First-principles data

| compound | method | energy relative to the initial configuration [eV] |
|---|---|---|
| Si: silicon with 1 B added and 3 Si removed, structure 7c3955 | PBEsol | -1.64 |